{"formula": "SiI3N(C(CH3)(NCH3))(CH3) adsorbed on Ru/Si-terminated CsCl-type RuSi(110)", "xc": "rev-vdW-DF2", "remark": "a lower, chelated state may have been missed", "change in zero-point vibrational energy (ZPVE) upon adsorption [eV]": 0.03, "net charge of the adsorbed species by Bader analysis [e]": 0.15, "work function change upon adsorption at one adsorbate per 1.7 nm² [eV]": -1.15, "ω_max of the adsorbate (harmonic) [cm^-1]": 3065}
{"formula": "ZnCl2/Ru(0001)", "xc": "rev-vdW-DF2", "remark": "some starts fell apart, so it may be short-lived", "change in zero-point vibrational energy (ZPVE) upon adsorption [eV]": 0, "net charge of the adsorbed species by Bader analysis [e]": -0.33, "work function change upon adsorption at one adsorbate per 1.02 nm² [eV]": -0.02, "ω_max of the adsorbate (harmonic) [cm^-1]": 254}